First-principles data

* B5P2AsSb2 in C2: PET-MAD-S 1.6 (machine-learned potential) bulk modulus 135 GPa
* W2AlInO8 in Pmmm: PET-OMAD-S (machine-learned potential) bulk modulus 210 GPa
* Fe6Pd3PtNi4 in P1: MACE-MPA-0 (machine-learned potential) bulk modulus 171 GPa
* YPd2Zn4 in P42/mnm: DFT (PBEsol) bulk modulus 114 GPa
* CdZnS2 in I-42d: DFT (PBEsol) bulk modulus 70 GPa
* Ca2Zn3 in Immm: PET-MAD-S 1.6 (machine-learned potential) bulk modulus 42 GPa
* Ta2NbTe4 in Pm: PET-OMat-S (machine-learned potential) bulk modulus 59 GPa
* Pd8Al2Sb in C2/m: DFT (PBEsol) bulk modulus 166 GPa
* Rh4Co6NiRu in P-1: DFT (PBEsol) bulk modulus 248 GPa
* MgCrO3 in R-3: DFT (PBEsol) bulk modulus 175 GPa
* AlIn3N4 in Pm-3m: DFT (PBEsol) bulk modulus 194 GPa
* Fe2Pt2PdNi in Cm: EAM (force field) bulk modulus 202 GPa
* ScZr3O in Pm-3m: r2SCAN meta-GGA bulk modulus 120 GPa
* In8PAs3Sb4 in Pmm2: optPBE-vdW bulk modulus 41 GPa
* GeC in P42/mnm: r2SCAN meta-GGA (remark: doubtful) bulk modulus 174 GPa
* Y2GaGe2 in C2/m: MACE-MPA-0 (machine-learned potential) bulk modulus 68 GPa
* Ni4In3Bi3 in Pm: DFT (PBEsol) bulk modulus 82 GPa
* Nb3Ni2 in I4/mmm: MACE-MPA-0 (machine-learned potential) bulk modulus 173 GPa
* Rb2AuCuTe2 in C2/m: DFT (PBEsol) bulk modulus 14 GPa
* Y2Pd2Pt4Si in C2/m: PET-MAD-S 1.6 (machine-learned potential) bulk modulus 152 GPa
* Sr4As2Te in Fd-3m: DFT (PBEsol) bulk modulus 30 GPa
* LaPtNi3Pd in Imma: DFT (PBEsol) bulk modulus 166 GPa
* RbK2I3 in Immm: DFT (PBEsol) bulk modulus 12 GPa
* Ca4AsP7 in Cm: DFT (PBEsol) (remark: doubtful: the cells may differ in a second way, such as a distortion that only some of them made, so their differences needn't come from the stated change) bulk modulus 58 GPa